Calculated properties

PW6B95-D3(BJ)//ωB97X-D3(BJ) predicts that the homogeneous gas reaction in which IrCl(CO)$_2$ oxidatively adds CH$_3$CH$_2$I to afford Ir(C$_2$H$_5$)ClI(CO)$_2$ (remark: the same calculation in ωB97M-V missed its lab check on activation energies; backside and radical paths weren't searched) has a Δ‡H at 298 K (singlet PES, referenced to separated reactants) of 0.8 kJ mol⁻¹.

PBE0-D3(BJ)//ωB97X-D3(BJ) gives the gas-phase proton-transfer reaction SiHF(CH$_3$)$_2$ + HF → SiHF$_2$CH$_3$ + CH$_4$ (remark: the same calculation in ωB97M-V missed its lab check on activation energies) a Δ‡H at 298 K (singlet PES, referenced to separated reactants) of 114.0 kJ mol⁻¹.

ωB97M-V//ωB97X-D3(BJ) gives the formation of Mo(N(CH$_3$)$_2$)Br$_3$ and SiH$_3$Br from MoBr$_4$ and SiH$_3$N(CH$_3$)$_2$ by gas-phase ligand exchange (remark: not checked against measurements; a lower saddle may exist) a transition-state enthalpy relative to the separated reactants at 298 K for the triplet pathway of -3.5 kJ mol⁻¹.

r2SCAN-D4//ωB97X-D3(BJ) gives the homogeneous gas reaction Si(CH$_3$)$_4$ + O → Si(CH$_2$)(CH$_3$)$_3$ + OH (abstraction by O) (remark: the same calculation in ωB97M-V missed its lab check on activation energies) a transition-state enthalpy relative to the separated reactants at 298 K for the triplet pathway of -23.6 kJ mol⁻¹.